DFT results

r2SCAN+rVV10 on rescaled rev-vdW-DF2 geometries run on O migration (outward) at NbSi2(10-12) (Si termination), the most weakly bound atom of an adsorbed layer of 4.9 O atoms/nm² (5 per cell), with the others left on the surface, from its most stable site up to 2.15 Å deep to that on the surface (remark: not checked against measurements; a lower route may have been missed; the saddle leads to a state with another adatom moved; not the effective barrier, as the route passes a lower minimum that would trap the atom) finished: energy of the saddle point relative to the starting site, without zero-point energy = 0.41 eV
ωB97X-D3(BJ) run on abstraction reaction Al(CH3)2Cl + F → Al(CH2)(CH3)Cl + HF in the gas phase finished: r(C–H) of the reacting bond in the first reactant = 1.10 angstrom, Mayer bond order in reactant 1 of the C–H bond involved in the reaction = 0.93, net charge on the Al atom in reactant 1 by Hirshfeld partitioning = 0.58 e, Hirshfeld charge q(C) at the first reactant's reaction site = -0.31 e